Calculated properties

Crystal & Space group & System & Theory & Result \\
\hline
MgZn$_{2}$Se$_{2}$Te & P3m1 & - & HSE12s & calculated smallest direct gap 1.517 eV \\
CsAg2RhF6 & R-3 & +0.8% uniaxial strain along [11-20] & HSE06 & calculated smallest direct gap 4.062 eV \\
In$_{2}$GaAlP$_{3}$Sb & Cm & biaxial ε$_{∥}$ = +2%, (001) plane & LC-ωPBE & calculated smallest direct gap 5.299 eV; total energy per atom referenced to zero strain 7.238 meV atom⁻¹; ⟨σ$_{∥}$⟩ (tension positive) 2.382 GPa \\
HfSiO$_{4}$ & I4$_{1}$/a & at the lattice parameters of TiSiO$_{4}$ & HSE06 & calculated smallest direct gap 7.168 eV \\
ScBiO$_{3}$ & Cc & biaxial ε$_{∥}$ = +1.5%, (100) plane & HISS+SOC & calculated smallest direct gap 4.226 eV \\
Li3AsO4 & I-42m & - & r²SCAN & calculated smallest direct gap 5.456 eV \\
Be$_{2}$Sn$_{2}$P$_{3}$As & C2 & biaxial ε$_{∥}$ = -1.2%, (001) plane & mBJ & calculated smallest direct gap 1.619 eV \\
GeSi$_{5}$C$_{6}$ & P$\bar{4}$m2 & - & HSE06 & calculated smallest direct gap 2.245 eV \\
Rb2PbZnF6 & Fm-3m & at 7.5 GPa & DD-PBE0 & calculated smallest direct gap 8.034 eV \\
CsZn4P3 & R-3m & - & M06 & calculated smallest direct gap 1.925 eV \\
MgHg$_{2}$ZnTe$_{4}$ & Pmm2 & at the lattice parameters of CdHg$_{2}$ZnTe$_{4}$ & r²SCAN0 & calculated smallest direct gap 2.002 eV \\
Lu$_{2}$HfO$_{5}$ & C2/c & - & AK13 & calculated smallest direct gap 5.465 eV \\